{"formula": "lithium nitrate", "sg": "#167", "xc": "the RPA on formation and cohesion (on r2SCAN's orbitals)", "cohesive energy in the random-phase approximation [eV atom⁻¹]": 3.67, "formation energy E_f at the RPA level [eV atom⁻¹]": -0.959, "experiment": "formation enthalpy = -483.1 kJ/mol (298 K)"}
{"formula": "Ni5Si2", "sg": "#66", "xc": "the RPA on formation and cohesion (on r2SCAN's orbitals)", "cohesive energy in the random-phase approximation [eV atom⁻¹]": 4.67, "formation energy E_f at the RPA level [eV atom⁻¹]": -0.353, "experiment": "Ni5Si2 (P321): formation enthalpy = -302 kJ/mol (298 K)"}
{"formula": "TaCoNi2", "sg": "#38", "xc": "the RPA on formation and cohesion (on r2SCAN's orbitals)", "cohesive energy in the random-phase approximation [eV atom⁻¹]": 5.45}
{"formula": "HgAsP", "sg": "#24", "xc": "the RPA on formation and cohesion (on r2SCAN's orbitals)", "cohesive energy in the random-phase approximation [eV atom⁻¹]": 2.11}
{"formula": "MgAl2SiN4", "sg": "#121", "xc": "the RPA on formation and cohesion (on r2SCAN's orbitals)", "cohesive energy in the random-phase approximation [eV atom⁻¹]": 5.34, "formation energy E_f at the RPA level [eV atom⁻¹]": -1.42}
{"formula": "SiAs4Se8", "sg": "#216", "xc": "the RPA on formation and cohesion (on r2SCAN's orbitals)", "cohesive energy in the random-phase approximation [eV atom⁻¹]": 2.83, "formation energy E_f at the RPA level [eV atom⁻¹]": -0.16}
{"formula": "strontium hydroxide chloride", "sg": "#186", "xc": "the RPA on formation and cohesion (on r2SCAN's orbitals)", "cohesive energy in the random-phase approximation [eV atom⁻¹]": 4.22, "formation energy E_f at the RPA level [eV atom⁻¹]": -2.35}
{"formula": "Sb2Te2S", "sg": "#166", "xc": "the RPA on formation and cohesion (on r2SCAN's orbitals)", "cohesive energy in the random-phase approximation [eV atom⁻¹]": 2.70, "formation energy E_f at the RPA level [eV atom⁻¹]": -0.17}
{"formula": "In2Se2S", "sg": "#109", "xc": "the RPA on formation and cohesion (on r2SCAN's orbitals)", "cohesive energy in the random-phase approximation [eV atom⁻¹]": 3.08}
{"formula": "LiAuS", "sg": "#70", "xc": "the RPA on formation and cohesion (on r2SCAN's orbitals)", "cohesive energy in the random-phase approximation [eV atom⁻¹]": 3.27, "formation energy E_f at the RPA level [eV atom⁻¹]": -0.785}
{"formula": "Hf5TaOs4", "sg": "#123", "xc": "the RPA on formation and cohesion (on r2SCAN's orbitals)", "cohesive energy in the random-phase approximation [eV atom⁻¹]": 7.99, "formation energy E_f at the RPA level [eV atom⁻¹]": -0.542}
{"formula": "TiHg", "sg": "#123", "xc": "the RPA on formation and cohesion (on r2SCAN's orbitals)", "cohesive energy in the random-phase approximation [eV atom⁻¹]": 2.56}
{"formula": "TiCrAs", "sg": "#189", "xc": "the RPA on formation and cohesion (on r2SCAN's orbitals)", "cohesive energy in the random-phase approximation [eV atom⁻¹]": 4.26}
{"formula": "CaGe2O5", "sg": "P-1", "xc": "the RPA on formation and cohesion (on r2SCAN's orbitals)", "cohesive energy in the random-phase approximation [eV atom⁻¹]": 5.04, "formation energy E_f at the RPA level [eV atom⁻¹]": -2.34}
{"formula": "ScInTe3", "sg": "#36", "xc": "the RPA on formation and cohesion (on r2SCAN's orbitals)", "cohesive energy in the random-phase approximation [eV atom⁻¹]": 3.51, "formation energy E_f at the RPA level [eV atom⁻¹]": -0.897}
{"formula": "CaRh6Si3As", "sg": "#187", "xc": "the RPA on formation and cohesion (on r2SCAN's orbitals)", "cohesive energy in the random-phase approximation [eV atom⁻¹]": 5.47}